Computed values

r2SCAN with the coupling to phonons run on Zr₃NbC₄ (zirconium niobium carbide) (space group R3̄m, no. 166) finished: r2SCAN electronic specific heat coefficient γ, including any spin-orbit correction = 7.68 mJ/(mol K²)
r2SCAN+U run on LuWO₄ (lutetium tungsten oxide) (space group P1̄, no. 2), no spin finished: formation energy from the elements = -2.86 eV per atom
r2SCAN meta-GGA run on NiAuGe₂ (nickel gold germanide) (space group P3̄m1, no. 164), (202̄1) surface plane, no spin finished: specific surface energy = 1.00 J/m^2
r2SCAN+rVV10 run on MgZnTe₂ (magnesium zinc telluride) (space group Pmn2₁, no. 31) finished: density = 4.67 g/cm3, E_hull (compound itself excluded from the hull) = 15 meV/atom, crystal binding energy relative to isolated atoms = 2.89 eV per atom
r2SCAN meta-GGA run on TaVO₄ (tantalum vanadium oxide) (space group I4₁md, no. 109) finished: rigidity modulus = 108 GPa, Young's modulus of elasticity = 280 GPa
r2SCAN meta-GGA run on BaSiP2 (space group C2/c), (001) surface finished: specific surface energy = 0.66 J/m^2
r2SCAN+rVV10 run on Ag₂CdSnTe₃S (space group Cm, no. 8) finished: compression modulus = 46 GPa
DD-RSH-CAM with spin-orbit coupling run on Y₂Ti₂O₅S₂ (space group I4/mmm, no. 139) finished: calculated DD-RSH-CAM Eg(min. direct) − Eg(fundamental) = 0.00 eV